DFT results

Formula  Space group  System  Theory  Remark  Result
Pd-Hf compound Pd<sub>3</sub>Hf  No. 221  -  HSE06  doubtful: the average over energy may be far from the value at the Fermi level itself, and can even change the other way  electronic density of states near the Fermi level (within about 0.4 eV) 0.224 states/eV per atom
strontium silver tin phosphide (Sr<sub>3</sub>Ag<sub>2</sub>Sn<sub>2</sub>P<sub>4</sub>)  No. 164  -  optB88-vdW  -  electronic density of states near the Fermi level (within about 0.4 eV) 0.294 states/eV per atom
zirconium vanadium carbide (Zr<sub>5</sub>VC<sub>6</sub>)  No. 164  -  PBEsol  -  electronic density of states near the Fermi level (within about 0.4 eV) 0.276 states/eV per atom; shear modulus (VRH average) 170.4 GPa; E<sub>VRH</sub> 415.2 GPa; C<sub>11</sub> 465.1 GPa; C<sub>12</sub> 128.0 GPa; C<sub>13</sub> 142.9 GPa
Co2NiZnN  P4/mmm  -  PBEsol  -  electronic density of states near the Fermi level (within about 0.4 eV) 0.967 states/eV per atom; DOS spin polarization near E<sub>F</sub> -13.90 %; maximum zone-centre vibrational frequency of the computational cell 733.8 1/cm; highest spin moment of any atom 0.531 μB
tungsten zirconium carbide (WZrC<sub>2</sub>)  No. 174  on the lattice of WTiC2  optB86b-vdW  -  electronic density of states near the Fermi level (within about 0.4 eV) 0.539 states/eV per atom
Pd-Pt-Ag compound Pd<sub>3</sub>Pt<sub>3</sub>Ag<sub>2</sub>  No. 10  -  HSE06  -  electronic density of states near the Fermi level (within about 0.4 eV) 0.698 states/eV per atom; maximum zone-centre vibrational frequency of the computational cell 218.0 1/cm; energy relative to the composition-weighted average of Pt<sub>3</sub>Ag and Pd<sub>3</sub>Ag in their R-3m forms -13.94 meV atom⁻¹
SrPtGe3  Fmm2  -  HSE06  -  electronic density of states near the Fermi level (within about 0.4 eV) 0.276 states/eV per atom
CaNbO3  I4/mcm  -  PBEsol  -  electronic density of states near the Fermi level (within about 0.4 eV) 0.309 states/eV per atom
Pd-Cu-In compound PdCu<sub>4</sub>In  No. 65  -  HSEsol  -  electronic density of states near the Fermi level (within about 0.4 eV) 0.263 states/eV per atom
W-Mo-Mn-Cr compound W<sub>3</sub>Mo<sub>6</sub>MnCr<sub>2</sub>  No. 44  -  optPBE-vdW  -  electronic density of states near the Fermi level (within about 0.4 eV) 0.802 states/eV per atom; energy relative to the composition-weighted average of WMo<sub>2</sub>Cr and WMo<sub>2</sub>Mn in their F-43m forms -4.461 meV atom⁻¹
Si<sub>11</sub>C  No. 156  -  HSEsol  -  electronic density of states near the Fermi level (within about 0.4 eV) 0.033 states/eV per atom
CrRh2Sn  I4/mmm  +2% uniaxial strain along [110], other dimensions held  r²SCAN  -  electronic density of states near the Fermi level (within about 0.4 eV) 0.539 states/eV per atom; maximum zone-centre vibrational frequency of the computational cell 237.7 1/cm; highest spin moment of any atom 3.283 μB; E(ε) − E(0) 5.739 meV atom⁻¹; σ<sub>uniaxial</sub> (tensile > 0) 5.748 GPa
Y-Zn-Al-In compound Y<sub>3</sub>ZnAlIn  No. 139  -  HSE06  -  electronic density of states near the Fermi level (within about 0.4 eV) 0.423 states/eV per atom; shear modulus (VRH average) 41.36 GPa; E<sub>VRH</sub> 102.2 GPa; maximum zone-centre vibrational frequency of the computational cell 235.0 1/cm; energy relative to the composition-weighted average of Y<sub>3</sub>ZnAl<sub>2</sub> and Y<sub>3</sub>ZnIn<sub>2</sub> in their P4/mmm forms 11.18 meV atom⁻¹; Poisson's ratio (Voigt–Reuss–Hill average) 0.235
W-Co compound WCo  No. 51  -  HISS  -  electronic density of states near the Fermi level (within about 0.4 eV) 0.580 states/eV per atom; maximum zone-centre vibrational frequency of the computational cell 272.3 1/cm
Ca-Co-Pt compound Ca<sub>2</sub>CoPt<sub>3</sub>  No. 12  -  optB88-vdW  -  electronic density of states near the Fermi level (within about 0.4 eV) 0.783 states/eV per atom; highest spin moment of any atom 1.202 μB
In<sub>4</sub>B<sub>2</sub>As<sub>3</sub>Sb<sub>3</sub>  No. 156  -  r2SCAN+SOC  -  electronic density of states near the Fermi level (within about 0.4 eV) 0.116 states/eV per atom